compound	case	theory	remark	electric quadrupole coupling constant C_Q of the O-17 nucleus [MHz]	η (EFG)
amorphous InGaZnO4 cooled from the melt at 3 K/ps	O atom (bonded to 2 In and 2 Zn; 3.53 Å from the defect) at an O vacancy (charge +2; the missing O was bonded to 1 In and 2 Ga; nearest metals Ga at 2.4 Å, Zn at 2.7 Å, Ga at 2.7 Å, In at 2.8 Å and Zn at 2.8 Å)	r2SCAN meta-GGA	such values missed their lab check; a learned potential made the glass	2.14	0.86